crystal; space group; case; theory; remark; result
YAu₂In(112̄0) surface; #194; 9.4 Å thick; r2SCAN+SOC; doubtful: it includes the strain energy of another functional's geometry; E_surf 1.11 J m⁻²
BaHfN₂; #129; Ge incorporated on the N sublattice (6-fold site), 1/16 substitution; r2SCAN+D3(BJ); -; "net spin magnetic moment per cell 1 μB; largest local spin magnetic moment μ_spin 0.315 μB"
orthorhombic calcium zirconium oxide; #62; C incorporated on the O sublattice (3-fold site), 1/24 substitution; HSE06 hybrid DFT; doubtful: two programs disagree under PBEsol; largest local spin magnetic moment μ_spin 1.172 μB
yttrium fluoroselenide (YSeF); #62; -; BEEF-vdW; -; "calculated largest spacing between adjacent energy levels near the Fermi level 2.519 eV; calculated energy of the lowest unoccupied state relative to the highest occupied state 2.519 eV"
niobium diselenide (NbSe₂); #194; In incorporated on the Nb sublattice (site 2 of 2), 1/12 substitution; r2SCAN+D3(BJ); -; substitutional energy 3.11 eV
HfTiNiSi2; I-4m2; -; GAM; -; calculated band gap E_g 0.00 eV
V₁₄PdIr; #221; -; HISS; -; calculated band gap E_g 0.00 eV
PdNiSn₄(101) surface; #123; 14.6 Å thick; HISS; -; calculated band gap E_g 0.00 eV
SrPbSn₂O₆; #121; -; rSCAN; -; enthalpy of formation -2.11 eV per atom
Ca₄Mg(110) surface; #87; 20.3 Å thick; PET-OMAD-S (machine-learned potential); -; E_surf 0.42 J m⁻²
FeCo₃Ga₄; #123; -; r2SCAN meta-GGA; doubtful; volume 12.0 Å³/atom
Ti3CS; Cmcm; neutral O interstitial, 30-atom cell; r2SCAN meta-GGA; -; maximum change in position of a host atom 0.129 angstrom
BaSrPbS₄; #11; -; SCAN+rVV10; -; electron effective mass m* 0.55 m_e
strontium aluminum niobate (Sr₂AlNbO₆); #225; Ru incorporated on the Nb sublattice, 1/4 substitution; r2SCAN meta-GGA; -; "unit-cell parameter a 7.769 angstrom; doped-site bond distance d_avg, averaged over the 6 nearest neighbours 1.953 angstrom; volume change per atom -0.778 %"
Ta₂Mo₂S₅Se₃; #156; -; DFT-LDA; -; DOS within ~0.4 eV of E_F 0.369 states/eV per atom
TaCo₂Cu; #123; neutral Cu-on-Co antisite defect, 32-atom supercell; r2SCAN meta-GGA; -; DOS within ~0.4 eV of E_F 0.489 states/eV per atom